With r2SCAN+rVV10, we obtain for an F atom (bonded to Ta, and to 2 Mo of the surface) of intact adsorbed TaF5 on bare (110)-oriented molybdenum surface (surface coverage 0.89 nm⁻²) (remark: partly dissociated, with a bond stretched by over 18%) a fluorine–tantalum bond length of 2.26 Å, an adsorbate–substrate bond distance d(F–Mo) of 2.24 Å and a height above the topmost non-hydrogen atom of the adsorbate-free surface of 1.8 Å.